With PBEsol, we obtain for the band of the symmetric N-C stretch of CH3 bonded to N (3 modes per cell) at the reacting site after the step S-H* + Hf(NMe2)4 → S-Hf(NMe2)3* + HNMe2 on Ge(100)-(2×1) with 0.5 ML SH and 0.5 ML H (one of each on every dimer, SH all on one side of the row) (1.3 nm² supercell) (remark: the product may have lower forms) an intensity-weighted mean harmonic frequency of 956 cm-1. Calculations on the reaction OH* + phenol → OPh* + H2O (surface group's replacement) on OH-terminated anatase TiO2(001) with 4.7 terminal OH groups per nm² (surface cell area 1.28 nm²) with RPBE//r2SCAN+rVV10 (remark: not checked against measurements) yield a reactant adsorption energy (negative if bound) of -0.01 eV, a ΔE_rxn from the separated reactants to the separated products of 0.39 eV, a reaction energy ΔE, separated reactants → adsorbed products (before desorption) of 0.85 eV and a desorption energy of the gaseous product of -0.46 eV. With r²SCAN, we obtain for TaN (P-6m2) (WC-type structure, in compression along [0001], other stresses relaxed) (remark: past the first instability in r2SCAN) a true compressive stress at 20% compression of 269.8 GPa. Calculations on the Au_{i} defect in 4H-SiC (4H polytype, charge 0, spin 1/2, about C1 symmetry, nucleus: Si with 4 C at 1.81 to 1.90 Å, 2.69 Å from the atom with the most spin) with HSE06 (remark: this charge is never the stable one; the isotropic part lacks core polarization) yield a weakest principal silicon-29 hyperfine coupling of -19.9 MHz, a ²⁹Si principal hyperfine coupling constant (intermediate in magnitude) of -20.2 MHz and a largest-magnitude principal component of A(²⁹Si) of -22.3 MHz. With r²SCAN, we obtain for cleavage on the (100) plane of AlN (F-43m) (cleaved between atomic layers 1.09 Å apart, one surface N-terminated and the other Al-terminated) a rigid-body separation energy E_sep at a crack opening of 1.05 Å of 7.189 J/m^2, a rigid-body separation energy E_sep at a crack opening of 1.4 Å of 9.183 J/m^2, a rigid-body separation energy E_sep at a crack opening of 1.9 Å of 10.412 J/m^2, a rigid-body separation energy E_sep at a crack opening of 2.6 Å of 11.170 J/m^2 and a rigid-body separation energy E_sep at a crack opening of 3.6 Å of 11.582 J/m^2. Calculations on randomly placed Ti vacancies in Ti5Si3 (P63/mcm) (6.2 per 100 lattice sites, or 10% of the Ti sites, begun with parallel moments) with PBEsol (remark: relaxed without spin) yield a density of states at the Fermi level of 0.64 states/(eV atom). Calculations on an Al vacancy near the interface of Si3N4 on the polar faces of Al0.25Ga0.75N (5.8 Å into the Al0.25Ga0.75N from interface 1, the metal face, (0001), of Al0.25Ga0.75N against Si3N4, at a site bonded to 4 N) with HSE06 (remark: one site in one model; this method missed its lab check) yield a Franck–Condon (vertical) charge transition level, -2 → -3, above the Al0.25Ga0.75N valence band edge of 3.11 eV, a Franck-Condon shift in the final state of the -2 → -3 charge transition of 0.78 eV, a Franck–Condon (vertical) charge transition level, -3 → -2, above the Al0.25Ga0.75N valence band edge of 1.75 eV, a Franck-Condon shift in the final state of the -3 → -2 charge transition of 0.58 eV and a mass-weighted structural difference between the equilibrium geometries in charge states -2 and -3 of 2.0 amu^½ Å. Calculations on gaseous BCl2(hfac) (name: dichloro(hexafluoroacetylacetonato)borane) with binary-encounter-Bethe (BEB) theory on G0W0 levels//ωB97X-D3(BJ) (remark: not checked against measurements) yield a k_ion (Maxwellian electrons, kBT = 2 eV) of 2.6e-16 m³/s, a k_ion (Maxwellian electrons, kBT = 3 eV) of 2.6e-15 m³/s, a k_ion (Maxwellian electrons, kBT = 5 eV) of 2.1e-14 m³/s and a k_ion (Maxwellian electrons, kBT = 10 eV) of 1.3e-13 m³/s.